With DFT (PBEsol), we obtain for the (11-20) face of B4PAs2Sb (R3m, rhombohedral) (thickness t = 5.1 Å) a work function Φ of 5.4 eV.